[HSE06//r²SCAN+rVV10] TiO2-terminated (001) surface of tetragonal SrTiO3, bare before adsorbing 14.9 HF per nm², lateral cell area of 1.21 nm² (remark: a rebuilt layer, which a real surface needn't reach): energy of the highest occupied electronic state in the slab's upper half, with the vacuum level at zero = -7.25 eV, conduction band minimum of the slab's upper half relative to vacuum = -4.06 eV
[HSE06//r²SCAN+rVV10] bare InP(110) following chlorine adsorption, 2.7 × 10¹⁴ cm⁻² Cl added, lateral cell area of 1.47 nm² (remark: a rebuilt layer, which a real surface needn't reach; r2SCAN+rVV10 missed its lab check on level shifts): energy of the highest occupied electronic state in the slab's upper half, with the vacuum level at zero = -6.52 eV, conduction band minimum of the slab's upper half relative to vacuum = -4.77 eV
[r²SCAN+rVV10] initially bare Si(111), with adatoms and rest atoms (2×2), after adsorbing 7.8 Br per nm², 1.53 nm² cell (remark: a rebuilt layer, which a real surface needn't reach; this method missed its lab check on level shifts): energy of the highest occupied electronic state in the slab's upper half, with the vacuum level at zero = -5.70 eV, conduction band minimum of the slab's upper half relative to vacuum = -4.49 eV
[r²SCAN+rVV10] HBr-modified α-Al2O3(1-102) (0.8 molecules/nm² adsorbed on the bare surface), lateral cell area of 1.22 nm²: energy of the highest occupied electronic state in the slab's upper half, with the vacuum level at zero = -6.98 eV, conduction band minimum of the slab's upper half relative to vacuum = -2.10 eV
[r²SCAN+rVV10] fluorinated MgO(111) with 13.1 bridging fluorine atoms per nm², after uptake of 4.4 HF per nm², lateral cell area of 0.92 nm² (remark: a rebuilt layer, which a real surface needn't reach): energy of the highest occupied electronic state in the slab's upper half, with the vacuum level at zero = -7.01 eV, conduction band minimum of the slab's upper half relative to vacuum = -1.55 eV
[HSE06//r²SCAN+rVV10] bare GaN(10-10) following hydrogen adsorption, 6.1 × 10¹⁴ cm⁻² H added, lateral cell area of 0.99 nm²: energy of the highest occupied electronic state in the slab's upper half, with the vacuum level at zero = -6.37 eV, conduction band minimum of the slab's upper half relative to vacuum = -2.49 eV
[r²SCAN+rVV10] (010) surface of β-Ga2O3, hydroxylated with 5.8 terminal and 5.8 bridging OH groups per nm², following adsorption of 5.8 HF per nm², lateral cell area of 1.37 nm² (remark: the starting surface has a lower form): energy of the highest occupied electronic state in the slab's upper half, with the vacuum level at zero = -7.46 eV, conduction band minimum of the slab's upper half relative to vacuum = -3.94 eV
[r²SCAN+rVV10] germanium (111), monolayer hydrogen-terminated (one H per top Ge atom), after 0.8 H per nm² are replaced by fluorine, lateral cell area of 1.25 nm² (remark: this method missed its lab check on level shifts): energy of the highest occupied electronic state in the slab's upper half, with the vacuum level at zero = -4.83 eV, conduction band minimum of the slab's upper half relative to vacuum = -4.04 eV